Simulation summary

formula	space group	system	method	energy relative to the unstrained structure [meV/atom]	avg. in-plane stress (+ = tension) [GPa]
KTaO3	Pm-3m	-2% biaxial strain in the (001) plane	PET-OMAD-S+D3(BJ) (machine-learned potential)	16.75	-11.33